Simulation summary

GGA-PBEsol gives the (100) surface of WMoSi4 in C2/m (7.8 Å film) a workfunction of 4.50 eV.
GGA-PBEsol predicts that a (001) slab of beta-MoNi₄ (5.3 Å thick layer) has a workfunction of 4.81 eV.